First-principles data

RPBE on rescaled rev-vdW-DF2 geometries gives Si in place of one Rh atom 0.8 Å below the Si-terminated MnP-type RhSi(011) surface (axes b < a < c) (remark: the same calculation in rev-vdW-DF2 missed its lab check on pure metals; metastable, as a structure with a displaced host atom lies lower) a substitutional formation energy E_form (Si supplied by solid silicon, Rh removed to solid rhodium) of 2.00 eV.
Experimentally, TaSi2 (P6222) has a formation enthalpy of -28 kcal/mol (C40). r²SCAN predicts that TaSi2 [P6222] has an enthalpy of formation of -0.45 eV/atom.
r2SCAN+rVV10 gives the reaction [C2H2N3]* + Ru(tmm)(CO)3 → [C2H2N3]Ru(tmm)(CO)2* + CO (Ru(tmm)(CO)3 = tricarbonyl(trimethylenemethane)ruthenium) at a full inhibitor layer of 1,2,4-triazole (bound by triazole → C2H2N3* + ½ H2; 5.6 per nm²) on clean TiN(100) (1.78 nm² supercell) (remark: its electronic state is in doubt) a transition-state Bader charge of the reacting N atom of -1.26 e, a transition-state Bader charge of the reacting Ru atom of 0.97 e and a transition-state Bader charge of the reacting C atom of 1.12 e.
r2SCAN+rVV10 predicts that Ga and La co-doped wurtzite AlN (8.33% and 8.33% of cation sites, respectively) (relaxed lattice parameters and positions (zero stress), one Al40Ga4La4N48 SQS, no configurational averaging) has a CN_eff(N) of 3.7 and an average length of bonds to N of 1.911 angstrom.